DFT results

| formula | symmetry | theory | remark | alloy formation enthalpy from the P63/mmc parent compounds GaSe and GaS [meV per atom] |
|---|---|---|---|---|
| Ga8Se3S5 | Cm | LDA | doubtful: it includes the strain energy of another functional's geometry | 6.915 |